First-principles data

CuCmOTe (#129)
functional: DFT-r2SCAN
shortest Cm–O bond length: 2.34 Å
minimum copper–tellurium bond distance d_min: 2.65 Å